DFT results

| crystal | system | method | remark | result |
|---|---|---|---|---|
| Cl-terminated Si(100)-(2×1) (one Cl per dimer atom) | one impact of a neutral 5 eV Cl atom, incident along the normal, on a line that passes 1.91 Å from Si 1.2 Å below the top and 0.14 Å from Si 2.5 Å below the top, slab at 0 K, depths below the host's highest atom, negative above it | r²SCAN molecular dynamics | one trajectory, not a mean | depth of the projectile (at 1.3 fs) -4.57 Å; depth of the projectile (at 13 fs) -3.94 Å; depth of the projectile (at 24.9 fs) -3.31 Å; depth of the projectile (at 37.2 fs) -2.68 Å; depth of the projectile (at 50 fs) -2.05 Å; depth of the projectile (at 62.9 fs) -1.42 Å |
| rearranged a-Si$_3$N$_4$ + F + NH system | one impact of a neutral 25 eV Ne atom, incident along the normal, on a line that passes 1.77 Å from H 0.7 Å above the top and 1.30 Å from N at the top, slab at 0 K, depths below the host's highest atom, negative above it | r²SCAN molecular dynamics | one trajectory, not a mean; a learned potential made the glass | depth of the projectile (at 0.8 fs) -2.82 Å; depth of the projectile (at 5 fs) -2.17 Å; depth of the projectile (at 9.3 fs) -1.52 Å; depth of the projectile (at 13.7 fs) -0.88 Å; depth of the projectile (at 18.6 fs) -0.25 Å; depth of the projectile (at 23.5 fs) 0.20 Å |
| bare α-SiO$_2$ (quartz) (0001), siloxane-closed | one impact of a neutral 25 eV Ne atom, incident along the normal, aimed at a point 0.1 Å from the highest Si atom, on a line that passes 1.57 Å from O at the top and 1.51 Å from O 0.1 Å below the top, slab at 0 K, depths below the host's highest atom, negative above it | r²SCAN molecular dynamics | one trajectory, not a mean | depth of the projectile (at 0.8 fs) -2.67 Å; depth of the projectile (at 5 fs) -2.02 Å; depth of the projectile (at 9.3 fs) -1.38 Å; depth of the projectile (at 14.5 fs) -0.67 Å; depth of the projectile (at 17.5 fs) -0.44 Å; depth of the projectile (at 27 fs) -0.74 Å |